| formula | space group | functional | formation enthalpy [eV atom⁻¹] |
|---|---|---|---|
| CaAlBO4 | I-4 | DFT-HSE06 | -2.85 |
| Ag$_{3}$TaS$_{4}$ | Pmn2$_{1}$ | DFT-r2SCAN | -0.57 |